Calculated properties

When an O atom (bonded to 2 In and 2 Zn; 3.95 Å from the defect) at an O vacancy (charge 0; the missing O was bonded to 1 In, 2 Ga and 1 Zn; nearest metals In at 1.6 Å, Ga at 1.7 Å, Ga at 2.3 Å, Zn at 2.8 Å and Ga at 3.4 Å) in amorphous mixed oxide of indium, gallium and zinc in the atomic proportions 2:3:1 is calculated with HSE06 on r2SCAN geometries (remark: such values missed their lab check; a learned potential made the glass), the ¹⁷O quadrupole coupling constant (C_Q) is 1.39 MHz. We ran HSE06 on r2SCAN geometries on an O atom (bonded to 3 In; 2.61 Å from the defect) at an O vacancy (charge 0; the missing O was bonded to 4 In; nearest metals In at 1.5 Å, In at 1.9 Å, In at 2.4 Å, In at 2.6 Å and In at 3.7 Å) in amorphous In-Ga-Zn oxide (In:Ga:Zn = 10:1:1) (remark: such values missed their lab check; a learned potential made the glass; includes a lasting rearrangement of the glass) and found that its ¹⁷O quadrupole coupling constant (C_Q) is 4.66 MHz. We ran r²SCAN on an O atom (bonded to 2 In, 1 Ga and 1 Zn; 3.38 Å from the defect) at interstitial H (charge +1; as a hydroxyl; nearest metals Ga at 2.4 Å, Zn at 2.5 Å, Ga at 2.7 Å, Zn at 2.8 Å and In at 2.9 Å) in amorphous mixed oxide of indium, gallium and zinc in the atomic proportions 1:1:2 (remark: such values missed their lab check; a learned potential made the glass) and found that its ¹⁷O quadrupole coupling constant (C_Q) is -2.87 MHz and its quadrupole asymmetry parameter η is 0.46. When an O atom (bonded to 4 Zn; 2.86 Å from the defect) at interstitial H (charge -1; as H on metal; nearest metals Zn at 1.6 Å, In at 2.6 Å, Zn at 2.7 Å, Ga at 3.1 Å and Zn at 3.1 Å) in amorphous mixed oxide of indium, gallium and zinc in the atomic proportions 5:1:6 is calculated with HSE06 on r2SCAN geometries (remark: such values missed their lab check; a learned potential made the glass; usually not the lowest form at this charge; includes a lasting rearrangement of the glass), the ¹⁷O quadrupole coupling constant (C_Q) is 3.15 MHz. We ran r2SCAN with semicore states on an O atom (bonded to 1 In, 1 Ga and 1 Zn at 1.84 to 2.12 Å) in amorphous In-Ga-Zn oxide (In:Ga:Zn = 1:3:2) (defect-free, quenched sample 8) (remark: such values missed their lab check; a learned potential made the glass) and found that its ¹⁷O quadrupole coupling constant (C_Q) is 3.79 MHz. We ran HSE06 on r2SCAN geometries on an O atom (bonded to 2 Ga and 1 Zn; 3.49 Å from the defect) at interstitial H (charge -1; as a hydroxyl; nearest metals Zn at 2.5 Å, Ga at 2.5 Å, Ga at 2.6 Å, Ga at 2.6 Å and Ga at 2.8 Å) in amorphous Ga-Zn mixed oxide with a molar Ga-to-Zn ratio of 5:1 (remark: such values missed their lab check; a learned potential made the glass; metals trap two of the electrons; the sign means little, as η is near 1) and found that its ¹⁷O quadrupole coupling constant (C_Q) is 5.10 MHz. We ran LAK on r2SCAN geometries on an O atom (bonded to 1 In, 1 Ga and 1 Zn; 3.61 Å from the defect) at interstitial H (charge +1; as a hydroxyl; nearest metals Ga at 2.4 Å, In at 2.5 Å, Zn at 2.6 Å, Zn at 2.7 Å and In at 3.2 Å) in amorphous In-Ga-Zn oxide (In:Ga:Zn = 2:1:3) (remark: such values missed their lab check; a learned potential made the glass; includes a lasting rearrangement of the glass) and found that its ¹⁷O quadrupole coupling constant (C_Q) is 4.53 MHz. We ran r2SCAN with semicore states on an O atom (bonded to 1 In and 2 Ga at 1.86 to 2.22 Å) in amorphous In-Ga oxide (In:Ga = 1:5) (defect-free, quenched sample 6) (remark: such values missed their lab check; a learned potential made the glass) and found that its ¹⁷O quadrupole coupling constant (C_Q) is 4.85 MHz.